Computed values

CCSD(T)//ωB97X-D3(BJ) run on gaseous GaMe(NH2), name: amido(methyl)gallium (remark: not checked against measurements) finished: first vertical ionization energy = 7.47 eV, adiabatic ionization energy (AIE) = 6.31 eV, vertical EA = 0.81 eV, adiabatic electron affinity EA_ad = 1.21 eV, anion vertical electron detachment energy (VEDE) = 1.52 eV
PBEsol on HSE06 geometries run on MgO (#225), V_Mg center, charge 0, spin 1, about D4h symmetry, nucleus: Mg with 6 O at 2.01 to 2.23 Å, 2.23 Å from the atom with the most spin, mean of 2 alike (remark: HSE06, which gave the structure, may spread the hole too far) finished: C_Q(²⁵Mg) = 2.89 MHz, spin density integrated over the atom's Voronoi cell = 0.006 electrons